Task: estimate the DFT-r2SCAN result for diffusion of interstitial hydrogen in tungsten (Im-3m, #229) (rate-limiting transition state for 3D diffusion, H adjacent to 3 W).
Answer: minimum H-W distance 1.77 Å, d(H–nearest ideal W site) 1.67 Å and H jump distance 1.12 Å